Calculations on a Si vacancy near the interface of SiO2 on 4H-SiC(11-20) (3.8 Å into the 4H-SiC from interface 1, at a site bonded to 4 C) with DFT (r2SCAN) (remark: one site in one model; the defect moves or rebonds away from this site; the same calculation in HSE06 missed its lab check) yield a transition level above valence band of 4H-SiC (+2/+1) of 0.77 eV, a transition level above valence band of 4H-SiC (+1/0) of 1.62 eV and a transition level above valence band of 4H-SiC (0/-1) of 1.25 eV.